Simulation summary

Hf₂ZrS₄Se₂ [P1, triclinic], titanium on the zirconium site, 1/4 substitution
functional: r2SCAN+D3(BJ)
substitution energy: 1.01 eV

PdSnF₆ [P3̄1c, trigonal], bismuth on the palladium site, 1/6 substitution
functional: optB88-vdW
remark: doubtful: it includes the strain energy of another functional's geometry
substitution energy: -3.95 eV

ilmenite NiTiO3 [R-3], Lu substituting for Ti, 1 in 8
functional: PBEsol
remark: not the ground state
substitution energy: 0.84 eV

HgZn₃Se₃Te [P3m1, trigonal], sulfur on the tellurium site, 1/4 substitution
functional: LDA
remark: doubtful: it includes the strain energy of another functional's geometry
substitution energy: -0.94 eV

CsAcS₂ [R3̄m, rhombohedral], chlorine on the sulfur site, 1/14 substitution
functional: HSE06
remark: doubtful: it includes the strain energy of another functional's geometry
substitution energy: 0.75 eV

Ge₅Si₂C [Cmm2, orthorhombic], arsenic on the carbon site, 1/4 substitution
functional: PET-OMAD-S (machine-learned potential)
substitution energy: -1.60 eV

SrTa4O11 [P6322], Ir substituting for Ta (site 2 of 2), 1 in 8
functional: r2SCAN
substitution energy: 8.75 eV

Ba₅SrMg₄ [P4/mmm, tetragonal], tin on the magnesium site (site 1 of 2), 1/16 substitution
functional: r2SCAN+SOC
remark: doubtful: it includes the strain energy of another functional's geometry
substitution energy: -1.45 eV

L12 TaRh₃, chromium on the rhodium site, 1/24 substitution
functional: r2SCAN
substitution energy: 0.90 eV

HfMoPt₄Si₆ [Pm, monoclinic], gallium on the silicon site (next to 2 Hf, 2 Mo and 2 Pt), 1/12 substitution
functional: r2SCAN+D3(BJ)
remark: doubtful: it includes the strain energy of another functional's geometry
substitution energy: 0.64 eV

Mn₂Ni₃Si [P6₃/mmc, hexagonal], aluminum on the silicon site, 1/6 substitution
functional: HSE06
substitution energy: 0.51 eV

PdCuAl₂ [Fm3̄m, cubic], cobalt on the palladium site, 1/8 substitution
functional: HSE06
substitution energy: 1.63 eV

SrRuGe₃ [I4mm, tetragonal], copper on the ruthenium site, 1/5 substitution
functional: r2SCAN+SOC
substitution energy: 0.26 eV

Pb₄Cd₃SeTe₆ [P1̄, triclinic], sodium on the cadmium site (site 2 of 2), 1/6 substitution
functional: HSE06
remark: doubtful: it includes the strain energy of another functional's geometry
substitution energy: -0.46 eV

HgZn₃Te₄ [Pmn2₁, orthorhombic], silver on the mercury site, 1/4 substitution
functional: r2SCAN+SOC
remark: doubtful: it includes the strain energy of another functional's geometry
substitution energy: 0.55 eV

K2LiBO3 [P1], P substituting for O (site 3 of 3), 1 in 18
functional: HSE06
substitution energy: 5.70 eV